First-principles data

Q: What does r²SCAN give for magnesium sulphite in No. 14?
A: The m_e* (25° from a*) is 1.1 m_0, the conduction-band effective mass along b is 1.9 m_0 and the m_e* at 8° from [10−1] is 3.5 m_0.

Task: estimate the r²SCAN+U result for CrMnY₂O₆ in No. 14.
Answer: conduction-band effective mass along b 2.5 m_0, m_e* (3° from [100]) 3.2 m_0 and electron mass 3° off the ab-plane normal 14 m_0

Q: What does r²SCAN give for Al₂BiS₄ in No. 126?
A: The electron effective mass in the ab plane is 3.3 m_0 and the electron effective mass along [001] is 2.1 m_0.

Q: What does r²SCAN+rVV10 give for InLi₂Br₃ in No. 115?
A: The electron effective mass in the ab plane is 0.34 m_0 and the electron effective mass along [001] is 0.70 m_0.